Calculated properties

magnesium iron oxide (MgFeO2) (P4/mmm, no. 123) was studied in r2SCAN, where its ΔHf equals -2.10 eV atom⁻¹.
Within PBEsol, strontium chloride (SrCl2) (Pnnm, no. 58) is found to have a low-frequency dielectric constant of 7.3. Experiment gives SrCl2 (Fm-3m) a static permittivity of 9.19 (298 K).
Within LDA, lead platinum oxide (PbPtO3) (Cmcm, no. 63) (remark: doubtful: the gap is so narrow that the bands may be inverted) is found to have a CBM effective mass of 0.93 m_0.
RhC6N6H3 (P-31m, no. 162) was studied in HSE06, where its CBM effective mass equals 2.14 m_0.
Within r2SCAN, CsSbF4 (C2, no. 5) is found to have a ΔHf of -2.75 eV atom⁻¹.
LuAuOS (Cmme, no. 67) was studied in SevenNet-0 (machine-learned potential), where its ΔHf equals -1.93 eV atom⁻¹.
Within LDA, hafnium tungsten selenide (HfW4Se10) (P-3m1, no. 164) (remark: doubtful: it includes the strain energy of another functional's geometry) is found to have a ΔHf of -0.48 eV atom⁻¹.
Within r2SCAN, Ti5Al11 intermetallic (P4mm, no. 99) is found to have a ΔHf of -0.45 eV atom⁻¹.